Computed values

CdIn₂SeS₃ (P1, No. 1)
functional: r²SCAN
calculated band gap: 1.8 eV

cubic perovskite CsCdF₃ (Pm-3m, No. 221), Ag substituting for Cd, substituted fraction x = 1/7
functional: GGA-PBEsol
substitution energy E_sub: 3.4 eV

ilmenite CdSnO3 (R-3), (11-20) surface, 5.5 Å film
functional: PBE0
calculated band gap: 3.5 eV
expt.: bulk CdSnO3 (ilmenite, R-3): band gap = 3.07 eV

TaNbGa₆ (C2/m, No. 12), (010) slab, 5.7 Å slab
functional: PET-MAD-S 1.6 (machine-learned potential)
γ_surf: 1.7 J m⁻²

BaCd₂Sb₂ (P-3m1, No. 164)
functional: PET-OMat-S (machine-learned potential)
V/N: 34 A^3/atom

HgTe (F-43m, No. 216)
functional: GGA-PBEsol
density: 7.892 g/cm^3
average nearest-neighbor distance: 2.820 Å
mean nearest-neighbour (NN) distance of mercury for a coordination number of 4: 2.820 Å
expt.: density = 8.0855 g/cm³ (coloradoite, X-ray)

Ge₂Si₃C₃Sn₂ (Cm, No. 8), neutral vacant Sn site (4-fold site), periodic cell with 30 atoms
functional: GGA-PBEsol
mean radial displacement of the defect's first coordination shell (positive outward): 0.163 Å
largest displacement of a host atom: 0.454 Å

Mg₂GeSiN₄ (Pc, No. 7)
functional: PBEsol+D3
electron band mass: 0.29 m_0

ZnHfF6 (Fm-3m), Cr substituting for Zn, 1 in 4
functional: PBE+U
M_tot per cell: 4 Bohr magnetons
maximum local spin moment: 3.761 Bohr magnetons

Cd₃SeTe₂ (P3m1, No. 156)
functional: HSE06@PBE
calculated minimum direct energy gap: 0.887 eV

Si5C, (11-20) film, about 7 Å thick ({110} on the underlying cubic axes), with Sn for the outermost Si
functional: GGA-PBE
average nearest-neighbor distance: 2.158 Å
thickness between the outermost atoms: 7.445 Å
nearest-neighbor distance between a substituted site and the rest of the film: 2.609 Å

Hg₂TeSe (P-4m2, No. 115)
functional: SevenNet-l3i5 (machine-learned potential)
shear modulus (VRH average): 10.80 GPa
Hill-averaged Young's modulus: 29.63 GPa
alloy formation enthalpy from the F-43m parent compounds HgTe and HgSe: 15.11 meV atom⁻¹
polycrystalline Poisson's ratio ν (Hill average): 0.371
speed of sound (longitudinal, polycrystalline): 2.666 km/s
polycrystalline shear wave velocity: 1.205 km/s